{"compound": "TiSiO4", "space_group": "Cmmm", "method": "PBE+U", "bulk modulus [GPa]": 233}
{"compound": "Al₂ZnCGe", "space_group": "P3m1, trigonal", "method": "PBE", "average DOS within approximately ±0.2 eV of the Fermi level [states/eV per atom]": 0.410}
{"compound": "SiO2", "space_group": "Ima2", "system": "+2% biaxial strain in the (001) plane, other dimensions held", "method": "WC", "remark": "doubtful", "harmonic average of the effective mass of holes over crystal directions [mₑ]": 4.180}
{"compound": "praseodymium oxysulfide", "space_group": "P3̄m1, trigonal", "method": "PBEsol", "volume [A^3/atom]": 17.5}
{"compound": "molybdenum diselenide", "system": "2D sheet, +2.25% biaxial strain in its plane", "method": "r2SCAN", "effective mass of electrons [mₑ]": 0.44}
{"compound": "ScInGa2N4", "space_group": "Pm", "system": "+1.5% uniaxial strain along [100]", "method": "PBE", "remark": "without LO-TO splitting", "highest phonon wavenumber at q = 0 (without LO–TO splitting) [cm-1]": 626}
{"compound": "cubic Laves phase Pd₂Sr", "system": "on the lattice of SrRh2", "method": "PBEsol", "remark": "without LO-TO splitting", "highest phonon wavenumber at q = 0 (without LO–TO splitting) [cm-1]": 257}
{"compound": "AgMg₂InSe₄ (silver magnesium indium selenide)", "space_group": "Cm, monoclinic", "method": "PBE", "calculated minimum direct band gap [eV]": 0.275}